Simulation summary

## alpha-quartz silicon dioxide, silicon-site boron neighboring silicon-site carbon, charge 0, spin 1/2, about C1 symmetry, nucleus: Si with 4 O at 1.60 to 1.66 Å, 1.66 Å from the atom with the most spin
DD-PBE0 on HSE06 geometries results
remark: the isotropic part lacks core polarization
²⁹Si isotropic hyperfine coupling constant: 41.6 MHz
²⁹Si anisotropic hyperfine parameter b (with A∥ = a + 2b): 0.84 MHz

## diamond cubic silicon [Fd-3m, #227], ruthenium interstitial, charge +1, spin 1/2, about D2d symmetry, nucleus: Si with 4 Si at 2.33 to 2.36 Å, 4.8 Å from the atom with the most spin, mean of 4 alike
PBEsol on HSE06 geometries results
remark: the isotropic part lacks core polarization
²⁹Si isotropic hyperfine coupling constant: 3.29 MHz
²⁹Si anisotropic hyperfine parameter b (with A∥ = a + 2b): 0.13 MHz

## β-silicon nitride, silicon-site titanium neighboring a hydrogen interstitial, charge -2, spin 1/2, about Cs symmetry, nucleus: Si with 4 N at 1.67 to 1.82 Å and 1 H at 1.75 Å, 2.84 Å from the atom with the most spin, mean of 2 alike
hybrid DFT (HSE06) results
remark: the isotropic part lacks core polarization
²⁹Si isotropic hyperfine coupling constant: -11.2 MHz
²⁹Si anisotropic hyperfine parameter b (with A∥ = a + 2b): -0.89 MHz

## zinc-blende SiGe, germanium-site vacancy neighboring a silicon-site vacancy, an ordered alloy, charge -2, spin 1, about Cs symmetry, nucleus: Si with 4 Ge at 2.40 to 2.44 Å, 4.33 Å from the atom with the most spin, mean of 4 alike
hybrid DFT (HSE06) results
remark: the isotropic part lacks core polarization
²⁹Si isotropic hyperfine coupling constant: -16.5 MHz
²⁹Si anisotropic hyperfine parameter b (with A∥ = a + 2b): -3.15 MHz

## 4H-SiC [P63mc], vacancy of C next to a vacancy of C, 4H polytype, charge +1, spin 1/2, on the hexagonal site of C and the quasi-cubic site of C, about Cs symmetry, nucleus: Si with 2 C at 2.02 to 2.03 Å and 3 Si at 2.38 to 2.64 Å, 2.62 Å from the atom with the most spin
hybrid DFT (HSE06) results
remark: the isotropic part lacks core polarization
²⁹Si isotropic hyperfine coupling constant: 101 MHz
²⁹Si anisotropic hyperfine parameter b (with A∥ = a + 2b): -8.59 MHz

## sinoite (disilicon dinitride oxide), silicon-site boron neighboring a hydrogen interstitial, charge -1, spin 1/2, about C1 symmetry, nucleus: Si with 1 O at 1.64 Å and 3 N at 1.71 to 1.74 Å, 2.82 Å from the atom with the most spin
DD-PBE0 on HSE06 geometries results
remark: this charge is never the stable one; the isotropic part lacks core polarization
²⁹Si isotropic hyperfine coupling constant: -2.16 MHz
²⁹Si anisotropic hyperfine parameter b (with A∥ = a + 2b): -0.49 MHz